DFT-PBEsol predicts that (Zn, Hf)-codoped w-GaN with Zn on 8.33% and Hf on 8.33% of cation sites ((0001)-oriented film at +2% biaxial strain, single Ga₄₀Zn₄Hf₄N₄₈ special quasirandom structure) (remark: not checked against measurements) has a static dielectric constant in the c-plane, strain-clamped of 11.42 and a static dielectric constant parallel to c at constant strain, ε_∥^S of 14.31.

r2SCAN+rVV10 gives (Be, Ti)-codoped w-AlN with Be on 4.17% and Ti on 4.17% of cation sites (σ = 0, single SQS configuration, Al₄₄Be₂Ti₂N₄₈) a static dielectric constant in the c-plane, strain-clamped of 8.26 and a static dielectric constant parallel to c at constant strain, ε_∥^S of 9.98.

DFT (LDA) gives (Ca, Ti)-codoped w-GaN with Ca on 8.33% and Ti on 8.33% of cation sites ((0001)-oriented film at 0% biaxial strain, single Ga₄₀Ca₄Ti₄N₄₈ special quasirandom structure) (remark: not checked against measurements) a static dielectric constant in the c-plane, strain-clamped of 10.99 and a static dielectric constant parallel to c at constant strain, ε_∥^S of 13.39.

DFT-HSE06 gives Y-doped wurtzite ZnO with Y on 4.17% of cation sites and charge-compensating vacancies on 2.08% of cation sites (σ = 0, single SQS configuration, Zn₄₅Y₂O₄₈) (remark: not checked against measurements) a static dielectric constant in the c-plane, strain-clamped of 8.64 and a static dielectric constant parallel to c at constant strain, ε_∥^S of 9.85.

DFT-r2SCAN gives wz-ZnS with a cation-site Cd concentration of 4.17% (σ = 0, single SQS configuration, Zn₄₆Cd₂S₄₈) (remark: not checked against measurements) a static dielectric constant in the c-plane, strain-clamped of 8.29, a static dielectric constant parallel to c at constant strain, ε_∥^S of 8.81, a high-frequency relative permittivity ε_∞ perpendicular to c of 5.35 and a high-frequency dielectric constant parallel to the c axis of 5.46.

DFT-HSE06 predicts that wurtzite AlN with Mg on 25% of the cation sites and Hf on 25% of the cation sites, with the dopants filling whole columns along c (stress-free, Al24Mg12Hf12N48 cell) has a static dielectric constant in the c-plane, strain-clamped of 8.90 and a static dielectric constant parallel to c at constant strain, ε_∥^S of 16.49.

r2SCAN+rVV10 gives (Ca, Ge)-codoped w-GaN with Ca on 4.17% and Ge on 4.17% of cation sites (σ = 0, single SQS configuration, Ga₄₄Ca₂Ge₂N₄₈) (remark: not checked against measurements) a static dielectric constant in the c-plane, strain-clamped of 9.75 and a static dielectric constant parallel to c at constant strain, ε_∥^S of 10.74.